First-principles data

Mg$_4$Ni$_3$Pd (R$\bar{3}$m, No. 166) was studied in DFT-r2SCAN, where its plasma energy ħω_p equals 6.12 eV, its rms Fermi velocity ⟨v_F²⟩^(1/2) equals 8.24 ×10⁵ m/s, its ρ·λ equals 11.3 ×10⁻¹⁶ Ω m², its minimum plasma energy ħω_p equals 6.02 eV, its maximum plasma frequency equals 6.16 eV and its ρλ along the most favorable axis equals 11.1 ×10⁻¹⁶ Ω m².
Ca$_2$AuAl$_3$ (P6$_3$/mmc, No. 194) was studied in DFT-r2SCAN, where its shear modulus μ equals 51.2 GPa, its elastic modulus (E) equals 124 GPa, its Poisson's ratio equals 0.21, its D$_{calc}$ equals 4.84 g/cc, its modulus of hydrostatic compression equals 71.5 GPa and its universal elastic anisotropy index equals 0.02.
Within r2SCAN+rVV10, Rb$_2$CeSc$_2$Se$_6$ (C2/m, No. 12) is found to have a calculated band gap of 1.05 eV.
CsTl$_2$BS$_3$ (P2$_1$/m, No. 11) was studied in r2SCAN+rVV10, where its energy spacing of the two uppermost valence bands equals 0.04 eV.